First-principles data

We ran r²SCAN + T-matrix and Boltzmann transport on a vacancy on O's site in rutile GeO2 [P42/mnm] (neutral, 1e20 defects/cm³, 300 K, relaxation-time approximation) (remark: this method missed its lab check; a lower structure may have been missed; this charge state may not be the stable one) and found that its phonon frequency at 50% cumulative lattice thermal conductivity is 4.2 THz and its Λ_ph at 50% cumulative κ_ph is 33 nm.

We ran r²SCAN + T-matrix and Boltzmann transport on Mg at an interstitial site (Mg_i) in AlN (neutral defects, 1 × 10²⁰ cm⁻³, 300 K, RTA) (remark: this method missed its lab check) and found that its phonon frequency at 50% cumulative lattice thermal conductivity is 2.6 THz and its Λ_ph at 50% cumulative κ_ph is 940 nm.

When a Cu atom occupying a C lattice site (CuC) in 3C-SiC [F-43m] (neutral defect with 3 unpaired electrons, concentration 1 × 10²⁰ cm⁻³, T = 300 K, RTA) is calculated with r²SCAN + T-matrix and Boltzmann transport (remark: this method missed its lab check; leaves out scattering by the defect's spin or reorientation; may not be converged in the phonon mesh), the phonon frequency at 50% cumulative lattice thermal conductivity is 2.0 THz and the Λ_ph at 50% cumulative κ_ph is 2500 nm.

When a Cr atom occupying an In lattice site (CrIn) in InP (neutral defect with 3 unpaired electrons, concentration 1 × 10²⁰ cm⁻³, T = 300 K, RTA) is calculated with HSE06 (partly with r²SCAN force constants) + T-matrix and Boltzmann transport (remark: the same calculation in r2SCAN missed its lab check; leaves out scattering by the defect's spin or reorientation; rough, as its electronic state depends on the k-points; rough, as an atom is too loosely held to be harmonic), the phonon frequency at 50% cumulative lattice thermal conductivity is 2.2 THz and the Λ_ph at 50% cumulative κ_ph is 40 nm.

We ran PBEsol (partly with r²SCAN force constants) + T-matrix and Boltzmann transport on a W atom occupying a Ge lattice site (WGe) in zincblende Ge0.5Si0.5 [F-43m] (ordered model, q = -2, n_def = 1×10²⁰ cm⁻³, T = 300 K, BTE-RTA without phonon-carrier scattering) (remark: the same calculation in r2SCAN missed its lab check on dopants that give free carriers; from a small supercell, whose images affect the defect strongly; the real, disordered material conducts heat much less well) and found that its phonon frequency at 50% cumulative lattice thermal conductivity is 1.2 THz and its Λ_ph at 50% cumulative κ_ph is 810 nm.

When a Co atom occupying a Zn lattice site (CoZn) in ZnO (neutral defect with 3 unpaired electrons, concentration 1 × 10²⁰ cm⁻³, T = 300 K, RTA) is calculated with HSE06 (partly with r²SCAN force constants) + T-matrix and Boltzmann transport (remark: the same calculation in r2SCAN missed its lab check; leaves out scattering by the defect's spin or reorientation; the change in the bonds probably reaches beyond the atoms calculated), the phonon frequency at 50% cumulative lattice thermal conductivity is 2.2 THz and the Λ_ph at 50% cumulative κ_ph is 170 nm.

We ran HSE06 (partly with r²SCAN force constants) + T-matrix and Boltzmann transport on a Re atom occupying a Mg lattice site (ReMg) in MgO (charge state +2, 3 unpaired electrons, free-carrier scattering neglected, defect concentration 1 × 10²⁰ cm⁻³, T = 300 K, RTA) (remark: the same calculation in r2SCAN missed its lab check on dopants that give free carriers; the defect's scattering is probably a little low; leaves out scattering by the defect's spin or reorientation) and found that its phonon frequency at 50% cumulative lattice thermal conductivity is 6.8 THz and its Λ_ph at 50% cumulative κ_ph is 20 nm.

We ran r²SCAN + T-matrix and Boltzmann transport on interstitial Cr in diamond-cubic Ge [Fd-3m] (charge +1, 5 unpaired electrons, no free-carrier scattering, 1e20 defects/cm³, 300 K, relaxation-time approximation) (remark: this method missed its lab check on dopants that give free carriers; leaves out scattering by the defect's spin or reorientation) and found that its phonon frequency at 50% cumulative lattice thermal conductivity is 1.0 THz and its Λ_ph at 50% cumulative κ_ph is 800 nm.

We ran HSE06 (partly with r²SCAN force constants) + T-matrix and Boltzmann transport on Zn at an interstitial site (Zn_i) in InAs (defects of charge +2 at 1×10²⁰ cm⁻³, 300 K, single-mode relaxation time approximation, no scattering by free electrons or holes) (remark: the same calculation in r2SCAN missed its lab check on dopants that give free carriers; the defect's scattering is probably a little low) and found that its phonon frequency at 50% cumulative lattice thermal conductivity is 0.93 THz and its Λ_ph at 50% cumulative κ_ph is 510 nm.

When a W atom occupying a B lattice site (WB) in c-BP (1 × 10²⁰ cm⁻³ neutral defects, each with 1 unpaired spin, at 300 K within the RTA) is calculated with r²SCAN + T-matrix and Boltzmann transport (remark: this method missed its lab check; leaves out scattering by the defect's spin or reorientation; rough, as its electronic state depends on the k-points; the force constants are rough; sensitive to a small gap between the defect's levels), the phonon frequency at 50% cumulative lattice thermal conductivity is 6.4 THz and the Λ_ph at 50% cumulative κ_ph is 61 nm.

When Fe at an interstitial site (Fe_i) in diamond (C) (defects of charge +2 at 1×10²⁰ cm⁻³, 300 K, single-mode relaxation time approximation, no scattering by free electrons or holes) is calculated with HSE06 (partly with r²SCAN force constants) + T-matrix and Boltzmann transport (remark: the same calculation in r2SCAN missed its lab check on dopants that give free carriers; from a small supercell, whose images affect the defect strongly), the phonon frequency at 50% cumulative lattice thermal conductivity is 8.4 THz and the Λ_ph at 50% cumulative κ_ph is 98 nm.

We ran PBEsol (partly with r²SCAN force constants) + T-matrix and Boltzmann transport on interstitial H in ZnTe [F-43m] (charge -1, no free-carrier scattering, 1e20 defects/cm³, 300 K, relaxation-time approximation) (remark: the same calculation in r2SCAN missed its lab check on dopants that give free carriers; the defect's scattering is probably a little low; rough, as an atom is too loosely held to be harmonic) and found that its phonon frequency at 50% cumulative lattice thermal conductivity is 1.0 THz and its Λ_ph at 50% cumulative κ_ph is 91 nm.

We ran r²SCAN + T-matrix and Boltzmann transport on a La atom occupying an In lattice site (LaIn) in InN (neutral defects, 1 × 10²⁰ cm⁻³, 300 K, RTA) (remark: this method missed its lab check) and found that its phonon frequency at 50% cumulative lattice thermal conductivity is 2.9 THz and its Λ_ph at 50% cumulative κ_ph is 170 nm.

We ran HSE06 (partly with r²SCAN force constants) + T-matrix and Boltzmann transport on Mn on Zn's site in ZnInGaO4 [R3m] (ordered model, charge +3, 2 unpaired electrons, no free-carrier scattering, 1e20 defects/cm³, 300 K, relaxation-time approximation) (remark: the same calculation in r2SCAN missed its lab check on dopants that give free carriers; the defect's scattering is probably a little low; leaves out scattering by the defect's spin or reorientation; the real, disordered material conducts heat much less well) and found that its phonon frequency at 50% cumulative lattice thermal conductivity is 1.3 THz and its Λ_ph at 50% cumulative κ_ph is 240 nm.

When a C atom occupying a Se lattice site (CSe) in ZnSe (defects of charge -2 at 1×10²⁰ cm⁻³, 300 K, single-mode relaxation time approximation, no scattering by free electrons or holes) is calculated with HSE06 (partly with r²SCAN force constants) + T-matrix and Boltzmann transport (remark: the same calculation in r2SCAN missed its lab check on dopants that give free carriers; the defect's scattering is probably a little low), the phonon frequency at 50% cumulative lattice thermal conductivity is 1.2 THz and the Λ_ph at 50% cumulative κ_ph is 150 nm.

When a Bi atom occupying a Si lattice site (BiSi) in beta-Si3N4 (RTA at 300 K, 1×10²⁰ cm⁻³ defects in the -1 charge state, Bi displaced on relaxation into an interstitial–vacancy-like pair, without phonon–carrier scattering) is calculated with HSE06 (partly with r²SCAN force constants) + T-matrix and Boltzmann transport (remark: the same calculation in r2SCAN missed its lab check on dopants that give free carriers; the defect's scattering is probably a little low; this method makes the pure crystal's conductivity far too high), the phonon frequency at 50% cumulative lattice thermal conductivity is 5.2 THz and the Λ_ph at 50% cumulative κ_ph is 43 nm.

We ran r²SCAN + T-matrix and Boltzmann transport on a Gd atom occupying an In lattice site (GdIn) in c-In2O3 (C2 In site, q = 0, 1×10²⁰ defects/cm³, at 300 K within the relaxation time approximation) (remark: this method missed its lab check) and found that its phonon frequency at 50% cumulative lattice thermal conductivity is 1.5 THz and its Λ_ph at 50% cumulative κ_ph is 130 nm.